We ran hybrid DFT (HSE06) on a sheet of WSTe (two layers, turned 180°, S over W) and found that its computed smallest direct gap is 1.015 eV.

When a sheet of TaS2 (two layers, parallel, S over S) is calculated with PBE+rVV10L, the work function is 5.96 eV.

We ran DFT (PBE) on tetragonal PdNi in P4/nmm, #129 (4:4 superlattice) and found that its formation energy is 0.03 eV per atom.

When monoclinic Pd<sub>2</sub>CoFeB<sub>4</sub> in Pm, #6 is calculated with DFT-LDA, the formation energy is -0.29 eV per atom.